Calculated properties

[r2SCAN] Ca₂RuP₄ (P2₁/c): mean atoms-in-molecules (AIM) charge on Ca = 1.44 e, mean atoms-in-molecules (AIM) charge on Ru = 0.02 e, mean atoms-in-molecules (AIM) charge on P = -0.72 e
[r2SCAN+rVV10] WP4O13 (P-1): mean atoms-in-molecules (AIM) charge on W = 3.27 e, mean atoms-in-molecules (AIM) charge on P = 3.85 e, mean atoms-in-molecules (AIM) charge on O = -1.44 e
[r2SCAN] LaAu₂ZnSi (I-4m2): mean atoms-in-molecules (AIM) charge on La = 1.68 e, mean atoms-in-molecules (AIM) charge on Au = -1.20 e, mean atoms-in-molecules (AIM) charge on Zn = 0.35 e, mean atoms-in-molecules (AIM) charge on Si = 0.36 e
[r2SCAN+U] Fe₇(P₆TeO₂₄)(PO₄)₆ (P1): mean atoms-in-molecules (AIM) charge on Fe = 2.10 e, mean atoms-in-molecules (AIM) charge on P = 3.90 e, mean atoms-in-molecules (AIM) charge on Te = 3.66 e, mean atoms-in-molecules (AIM) charge on O = -1.36 e